Q: What does HSE give for an In dangling bond (backed by two P and one O) near the interface of HfO2 on In-terminated InP(001) (1.0 Å into the InP from interface 2, the lower cation-terminated (001) face of InP against HfO2) (remark: one site in one model; one charge is only metastable; the carrier is trapped on other atoms nearby; a charge may be bound only by the small cell; this method failed its lab check on Si and SiC; includes rebonding)?
A: The vertical level above valence band of InP (charge -1 to 0) is 0.73 eV, the relaxation energy after the vertical transition (charge -1 to 0) is 0.98 eV and the mass-weighted displacement ΔQ between the charge states (0/-1) is 10.3 amu^½ Å.